r2SCAN+rVV10 run on Os(0001) on ZnTiO3(0001) (ilmenite structure) (remark: this method failed a lab check: a work of adhesion's change between two substrates) finished: ideal work of separation (W_sep) = 1.23 J m-2, work of adhesion (limited to the metal's work of cohesion) = 1.23 J m-2, Young–Dupré contact angle = 131 °